| crystal | symmetry | functional | largest paramagnetic-state d-shell local moment at long times [Bohr magnetons] | largest instantaneous d-electron local moment [Bohr magnetons] | mass enhancement factor |
|---|---|---|---|---|---|
| CoPt2Ni8 | C2/m | PBEsol+DMFT | 1.467 | 1.826 | 2.574 |